## SiCl2F on Ni-terminated δ-Ni2Si(100), axes b < a < c
r²SCAN+rVV10//rev-vdW-DF2 results
remark: the same calculation in rev-vdW-DF2 missed its lab check
formation energy relative to HF(g), SiH4(g), HCl(g) and H2(g): -4.54 eV

## OH adsorbed on Rh(111) precovered with 7.9 O per nm², 1.01 nm² cell
r²SCAN+rVV10//rev-vdW-DF2 results
remark: the same calculation in rev-vdW-DF2 missed its lab check on clean surfaces; the layer rearranges into a higher form than its reference, and a lower one may exist; the search may have missed a lower arrangement of the layer; the slab's lower magnetic state isn't used
formation energy ΔEf with respect to gaseous H2O and H2: 0.60 eV
ΔΔE_ads vs. clean surface (positive = weaker binding): 0.79 eV

## Ti(NH2)Cl2(ads) on TiN(100) with N/Ti termination
RPBE//rev-vdW-DF2 results
remark: the same calculation in rev-vdW-DF2 missed its lab check
formation energy referenced to solid Ti and gas-phase HCl, NH3 and H2: -3.84 eV

## CH2CH(ads) on HfN(100) with Hf/N termination
r²SCAN+rVV10//rev-vdW-DF2 results
remark: the same calculation in rev-vdW-DF2 missed its lab check; the program warned about an electronic state
formation energy ΔEf with respect to gaseous CH4 and H2: 2.01 eV

## CH3C/Mo(110) adsorption system
optB88-vdW//rev-vdW-DF2 results
remark: the same calculation in rev-vdW-DF2 missed its lab check
formation energy ΔEf with respect to gaseous CH4 and H2: 0.74 eV

## atomic H on CO-precovered Ru(0001) (7.5 CO/nm²), 1.59 nm² cell
rev-vdW-DF2 results
remark: this method missed its lab check on clean surfaces
formation energy relative to H2(g): -0.51 eV

## SiHC(CH3)(NCH3)2/Co(0001) adsorption system
RPBE//rev-vdW-DF2 results
remark: the same calculation in rev-vdW-DF2 missed its lab check; some starts fell apart, so it may be short-lived
formation energy relative to CH4(g), NH3(g), SiH4(g) and H2(g): 6.83 eV

## CHNC/Ni(111) adsorption system
optB88-vdW//rev-vdW-DF2 results
remark: the same calculation in rev-vdW-DF2 missed its lab check
formation energy relative to CH4(g), NH3(g) and H2(g): 3.84 eV

## Co(CH2CHCH2)(CO)2(ads) on CoAl(110) with Al/Co termination
RPBE//rev-vdW-DF2 results
remark: the same calculation in rev-vdW-DF2 missed its lab check
formation energy referenced to solid Co and gas-phase CH4, H2O and H2: 6.28 eV

## single H2O inserted into amorphous In-Ga-Zn oxide (2:1:3 cation ratio) as an intact molecule or an OH pair, at a site beside a void where it rests at charge 0 as two hydroxyls, with O bonded to Zn at 2.08 Å, In at 2.20 Å, In at 2.30 Å, and O bonded to Zn at 2.00 Å, Zn at 2.01 Å, Zn at 2.31 Å, Fermi level at the conduction band minimum, against water vapour
r2SCAN results
remark: a learned potential made the glass; not checked against measurements, and a related check on crystals missed; without dispersion; one site in one model; includes a lasting rearrangement of the glass
formation energy in charge state 0: -1.20 eV

## F on O's site in amorphous In-Ga-Zn oxide (In:Ga:Zn = 1:1:4), at an O site originally bonded to Zn at 1.91 Å, Zn at 1.95 Å, Zn at 1.96 Å, In at 2.18 Å, Fermi level at the conduction band minimum, against ½F2 and ½O2
r2SCAN results
remark: a learned potential made the glass; not checked against measurements; one site in one model; includes a lasting rearrangement of the glass
formation energy in charge state -1: 1.28 eV

## surface-bound Mo(NH3) on (001)-oriented, Mo/N-terminated beta-phase Mo2N
RPBE//rev-vdW-DF2 results
remark: the same calculation in rev-vdW-DF2 missed its lab check
reaction energy for formation from Mo(s) and NH3(g): 1.12 eV

## SiClN(C(CH3)(NCH(CH3)2))(CH(CH3)2) adsorbed on Ni/Si-terminated NiSi(111)
optB88-vdW//rev-vdW-DF2 results
remark: the same calculation in rev-vdW-DF2 missed its lab check; the surface itself rearranges
formation energy relative to CH4(g), NH3(g), SiH4(g), HCl(g) and H2(g): 3.31 eV

## O vacancy in the vicinity of the a-In3GaZn2O8/a-Al2O3 interface, 6.8 Å into the amorphous In3GaZn2O8 from interface 1, at a site bonded to 1 Ga + 1 In + 2 Zn, Fermi level at the VBM of amorphous In3GaZn2O8, against O2 molecules
r2SCAN results
remark: one site in one model; includes a wider rearrangement of the stack; not converged with the cell's size; not checked against measurements
defect formation energy in charge state +1: 1.85 eV
defect formation energy in charge state 0: 3.20 eV

## Rh(CH3CH(CH2)CH3)F2 on the mixed Al/Rh termination of RhAl(110)
r²SCAN+rVV10//rev-vdW-DF2 results
remark: the same calculation in rev-vdW-DF2 missed its lab check
formation energy referenced to solid Rh and gas-phase CH4, HF and H2: 1.69 eV

## CH2CHCH on the Si/Ti-terminated C54 TiSi2(131) surface (a < b < c setting)
RPBE//rev-vdW-DF2 results
remark: the same calculation in rev-vdW-DF2 missed its lab check
formation energy ΔEf with respect to gaseous CH4 and H2: 3.13 eV

## ScBr2 adsorbed on Al/Sc-terminated Al3Sc(111)
r²SCAN+rVV10//rev-vdW-DF2 results
remark: the same calculation in rev-vdW-DF2 missed its lab check
formation energy relative to Sc(s), HBr(g) and H2(g): -5.39 eV

## near-interface O vacancy in Si4O5N2/Si(001), 4.7 Å into the amorphous Si4O5N2 from interface 1, at a site bonded to 2 Si, Fermi level at the VBM of Si, against O2 molecules
HISS results
remark: one site in one model; not checked against measurements
defect formation energy in charge state 0: 6.81 eV

## CH3C(CH2)CH2/Cu(111) adsorption system
r²SCAN+rVV10//rev-vdW-DF2 results
remark: the same calculation in rev-vdW-DF2 missed its lab check
formation energy ΔEf with respect to gaseous CH4 and H2: 3.58 eV

## F_O defect in melt-quenched amorphous InGaZnO4 (quench rate: 3 K/ps), at an O site originally bonded to Ga at 1.89 Å, Ga at 1.89 Å, Ga at 1.92 Å, Fermi level at the conduction band minimum, against ½F2 and ½O2
r2SCAN results
remark: a learned potential made the glass; not checked against measurements; one site in one model; includes a lasting rearrangement of the glass
formation energy in charge state +1: -1.24 eV

## F_O defect in a-In-Zn-O (In/Zn = 1/5), at an O site originally bonded to Zn at 1.93 Å, Zn at 1.99 Å, Zn at 2.04 Å, Zn at 2.07 Å, Fermi level at the conduction band minimum, against ½F2 and ½O2
HSE06 results
remark: a learned potential made the glass; not checked against measurements; one site in one model; in a larger cell the conduction band may take its electrons
formation energy in charge state -1: 0.99 eV

## interstitial Cl in amorphous In-Ga-Zn oxide (In:Ga:Zn = 10:1:1), at a site where it rests at charge -1 as a chloride ion, with Cl bonded to In at 2.48 Å, In at 2.51 Å, Fermi level at the conduction band minimum, against ½Cl2
r2SCAN results
remark: a learned potential made the glass; not checked against measurements; one site in one model; includes a lasting rearrangement of the glass
formation energy in charge state -1: -1.01 eV

## SiH3SiH on the Si-terminated PtSi(011) surface (axes b < a < c)
r²SCAN+rVV10//rev-vdW-DF2 results
remark: the same calculation in rev-vdW-DF2 missed its lab check
formation energy ΔEf with respect to gaseous SiH4 and H2: -0.71 eV

## hydrogen interstitial (H_i) in amorphous In-Zn oxide with In:Zn = 1:2, mean over 3 sites with 2 In + 1 Zn around the site, Fermi level at the conduction band minimum, against ½H2
HSE06 results
remark: a learned potential made the glass; not checked against measurements; some of its traps are shallow in r2SCAN, and may ionise in a larger cell
E_form at charge -1 (only hydride sites included at charge -1): 1.32 eV